First-principles data

| compound | space group | system | theory | density of states within about 0.2 eV of the Fermi energy [states/eV per atom] | Fermi-surface average of v<sub>F</sub> [10⁵ m/s] | spin polarization around the Fermi energy [%] | largest local magnetic moment (spin contribution) [Bohr magnetons] | ΔE vs. the undeformed cell [meV atom⁻¹] | uniaxial stress (tension positive) [GPa] |
|---|---|---|---|---|---|---|---|---|---|
| GaNi<sub>2</sub>Co | P4/mmm | -3% strain applied along the [001] axis | rVV10 | 1.177 | 1.876 | -77.16 | 1.345 | 3.616 | -3.156 |